Calculated properties

Calculations on FeCoSn (P63/mmc) with PBEsol+DMFT yield a computed E_gap of 0.00 eV.
With PBEsol+DMFT, we obtain for rhombohedral BFO (R3m) a largest long-lived d-shell local moment in the paramagnetic state of 4.682 μ_B and a max. d-shell μ_inst of 4.710 μ_B.
With LDA, we obtain for tetragonal TaNbNi (P4/nmm) (remark: doubtful: it includes the strain energy of another functional's geometry) an E_f of -0.14 eV/atom.
With HSE06, we obtain for rhombohedral NbBi6O12 (R-3) a DOS within ~0.4 eV of EF of 0.330 states/eV per atom.